Computed values

Crystal	Symmetry	Functional	Remark	Average electron effective mass [m_0]
Ca3MoO6	C2/m	GGA-PBEsol	-	1.13
CdGaSbSe	R3m	r²SCAN	-	0.05
WMo2STe5	Cm	rVV10	-	0.65
Cs2SrZn2Se4	C2/m	GGA-PBEsol	-	0.22
trigonal Sn₃SeS₅	P3m1	SG4	-	0.41
rhombohedral HfSi₃C₄	R3m	r²SCAN	-	0.75
monoclinic Rb₂LiIrI₄Br₂	C2/m	r²SCAN	-	0.95
Li2Sn2BrCl5	P1	r2SCAN+rVV10	doubtful	0.91
NaScSTe	Cc	r²SCAN	-	0.75
monoclinic MgSbSe₂Br	C2/m	r²SCAN	-	0.34
rhombohedral SrCdAsI	R3̄m	r2SCAN+D3(BJ)	-	0.16
Zr3Pd4As4	I-42m	GGA-PBEsol	-	0.40
trigonal InGa₄AlAs₆	P3m1	r²SCAN	-	0.06
GaAl4P2As3	Imm2	r2SCAN+rVV10	doubtful	0.37
Ca2CdI2Br4	C2/m	HSE06+D3(BJ)	-	0.37
monoclinic LuScS₂O₆ClF	Pm	r²SCAN	doubtful	1.91
hexagonal CsCaCO₃F	P6̄m2	mBJ	-	1.57
tetragonal Li₅PS	P4/mmm	GGA-PBEsol	-	0.51
monoclinic SrCaYAgSe₄	P2/m	MS0	-	0.47
orthorhombic CsKAu₂F₈	Imm2	SG4	doubtful	2.69
orthorhombic ordered BaS₀.₂₅Se₀.₇₅	Pmmm	r²SCAN	doubtful	0.43
trigonal MgZn₅Se₄Te₂	P3m1	HSE06	-	0.15
hexagonal CsNaS	P6₃/mmc	GGA-PBEsol	-	0.29
orthorhombic CaPbZr₂O₆	Imm2	GGA-PBEsol	-	0.56
monoclinic Ca₆Se₃S₂	C2/m	r2SCAN+D4	doubtful	0.60
triclinic ordered MgSb₀.₂₅As₁.₇₅	P1	WC	-	0.45
monoclinic CaZn₃W₄O₁₆	P2	LDA	-	1.90
Rh3P3I5F	P31m	HSE06+D3(BJ)	-	0.42
rhombohedral CaSb₂TiO₆	R3	GGA-PBEsol	doubtful	2.73
monoclinic Li₃Tl₂Br₅	C2/m	r²SCAN	-	0.63
cubic LiNbOsSi	F4̄3m	r²SCAN	-	0.30
trigonal Ba₃Al₂MoO₉	P3̄m1	r²SCAN	-	1.41